Computed values

Compound	Symmetry	Case	Theory	Remark	Defect formation enthalpy with the Fermi energy at midgap [eV]
marcasite-type ruthenium ditelluride	Pnnm	Te vacancy, at the chemical potential limit most favorable to the defect	r2SCAN with HSE06 band edges	further charges may be stable	3.01